DFT results

Calculations on boron nitride (P6_3/mmc, no. 194) with a fit to the RPA's screening (on r2SCAN's bands) yield an inverse range of the screening of 1.39 Å⁻¹.

With a fit to the RPA's screening (on r2SCAN's bands), we obtain for NbXeF7 (P2_1/c, no. 14) an inverse range of the screening of 1.31 Å⁻¹.

Calculations on TlOCN (Ima2, no. 46) with a fit to the RPA's screening (on r2SCAN's bands) yield an inverse range of the screening of 1.25 Å⁻¹.

With a fit to the RPA's screening (on r2SCAN's bands), we obtain for AgBa2Li2AsTe2 (P-3m1, no. 164) an inverse range of the screening of 1.15 Å⁻¹.

Calculations on BaSi5PN9 (Cm, no. 8) with a fit to the RPA's screening (on r2SCAN's bands) yield an inverse range of the screening of 1.41 Å⁻¹.

Calculations on AlBiO3 (Pmc2_1, no. 26) with a fit to the RPA's screening (on r2SCAN's bands) yield an inverse range of the screening of 1.39 Å⁻¹.

With a fit to the RPA's screening (on r2SCAN's bands), we obtain for Tl3BiI6 (P21/c) an inverse range of the screening of 1.13 Å⁻¹.

Calculations on Ti8Na8S31 (P1, no. 1) with a fit to the RPA's screening (on r2SCAN's bands) yield an inverse range of the screening of 1.23 Å⁻¹.

With a fit to the RPA's screening (on r2SCAN's bands), we obtain for SnBe8Mg3Te12 (P1, no. 1) an inverse range of the screening of 1.17 Å⁻¹.

With a fit to the RPA's screening (on r2SCAN's bands), we obtain for Be3MgS4 (Pmn2_1, no. 31) an inverse range of the screening of 1.29 Å⁻¹.

Calculations on SnHgLi2Te4 (I-4, no. 82) with a fit to the RPA's screening (on r2SCAN's bands) yield an inverse range of the screening of 1.09 Å⁻¹.

With a fit to the RPA's screening (on r2SCAN's bands), we obtain for HfMgAc2Te6 (P2_1/c, no. 14) an inverse range of the screening of 1.21 Å⁻¹.

Calculations on OsSbS (Pbca, no. 61) with a fit to the RPA's screening (on r2SCAN's bands) yield an inverse range of the screening of 1.41 Å⁻¹.

Calculations on HgLi2SiO4 (Pmn2_1, no. 31) with a fit to the RPA's screening (on r2SCAN's bands) yield an inverse range of the screening of 1.36 Å⁻¹.

Calculations on (AsH3)(H2S)3(As4S4)4 (P1) with a fit to the RPA's screening (on r2SCAN's bands) yield an inverse range of the screening of 1.20 Å⁻¹.

Calculations on Ba3NF3 (P2_1/m, no. 11) with a fit to the RPA's screening (on r2SCAN's bands) yield an inverse range of the screening of 1.24 Å⁻¹.

Calculations on beta-pentalithium aluminate with a fit to the RPA's screening (on r2SCAN's bands) yield an inverse range of the screening of 1.34 Å⁻¹.

With a fit to the RPA's screening (on r2SCAN's bands), we obtain for Sc2Cu4Dy2Na2S9 (C2/m, no. 12) an inverse range of the screening of 1.27 Å⁻¹.

With a fit to the RPA's screening (on r2SCAN's bands), we obtain for SrAgTeF (P4/nmm) an inverse range of the screening of 1.28 Å⁻¹.

With a fit to the RPA's screening (on r2SCAN's bands), we obtain for CaSrSi (Pnma, no. 62) an inverse range of the screening of 1.15 Å⁻¹.

With a fit to the RPA's screening (on r2SCAN's bands), we obtain for Cu4Dy4K2S9 (C2/m, no. 12) an inverse range of the screening of 1.28 Å⁻¹.

With a fit to the RPA's screening (on r2SCAN's bands), we obtain for Bi3GaO6 (Cmc21) an inverse range of the screening of 1.31 Å⁻¹.

Calculations on Hg3MgS4 (I-42m, no. 121) with a fit to the RPA's screening (on r2SCAN's bands) yield an inverse range of the screening of 1.20 Å⁻¹.

Calculations on α-Ga4GeO8 (C2/m, no. 12) with a fit to the RPA's screening (on r2SCAN's bands) yield an inverse range of the screening of 1.45 Å⁻¹.

With a fit to the RPA's screening (on r2SCAN's bands), we obtain for chalcopyrite zinc silicon arsenide an inverse range of the screening of 1.22 Å⁻¹.

With a fit to the RPA's screening (on r2SCAN's bands), we obtain for Al2Si2Te7 (C2, no. 5) an inverse range of the screening of 1.13 Å⁻¹.

Calculations on Cu2InAlTe4 (I-4) with a fit to the RPA's screening (on r2SCAN's bands) yield an inverse range of the screening of 1.17 Å⁻¹.

With a fit to the RPA's screening (on r2SCAN's bands), we obtain for TaNCl2 (C2/m, no. 12) an inverse range of the screening of 1.27 Å⁻¹.

With a fit to the RPA's screening (on r2SCAN's bands), we obtain for Ca3AlAs3 (Pnma) an inverse range of the screening of 1.20 Å⁻¹.

With a fit to the RPA's screening (on r2SCAN's bands), we obtain for zinc-blende gallium(III) nitride (F-43m, no. 216) an inverse range of the screening of 1.42 Å⁻¹.

Calculations on La3Bi5O12 (I-43m) with a fit to the RPA's screening (on r2SCAN's bands) yield an inverse range of the screening of 1.27 Å⁻¹.

With a fit to the RPA's screening (on r2SCAN's bands), we obtain for Al2GeTe (I-42d, no. 122) an inverse range of the screening of 1.14 Å⁻¹.